Calculated properties

r²SCAN predicts that KBa₃Ge₄ (Pmm2) has a crystallographic density D_x of 4.69 g/cm^3, a decomposition energy (negative if stable) of 25 meV atom⁻¹, a cohesive energy E_c of 3.40 eV atom⁻¹ and a density of states at the Fermi energy of 0.37 per eV per atom. r2SCAN+rVV10 gives lanthanum oxytelluride (I4/mmm) a crystallographic density D_x of 6.57 g/cm^3, a decomposition energy (negative if stable) of -220 meV atom⁻¹ and a cohesive energy E_c of 6.67 eV atom⁻¹. vdW-DF-cx gives tetragonal antiperovskite dilithium hydroxide chloride a crystallographic density D_x of 1.91 g/cm^3 and a decomposition energy (negative if stable) of 7 meV atom⁻¹. r²SCAN predicts that lead hafnium oxide (Ima2) has a crystallographic density D_x of 10.24 g/cm^3, a decomposition energy (negative if stable) of 19 meV atom⁻¹ and a cohesive energy E_c of 6.30 eV atom⁻¹.